CH$_{3}$-terminated amorphous SiO$_{2}$ (4.1 Si-CH$_{3}$ nm⁻²), C atom (in CH3; bonded to 3 H, and to Si of the surface) of reacted InMe3 (split into C2H6In (on O) and CH3 (on Si)), coverage 0.69 per nm²; r²SCAN ΔSCF on r²SCAN+rVV10 geometries (remark: its lab check passed, but had no case like this; one small patch, and a learned potential made the glass; other products may be lower); E$_{B}$(C 1s) (adsorbate-free surface E$_{vac}$ = 0, calibrated to one experimental line): 289.72 eV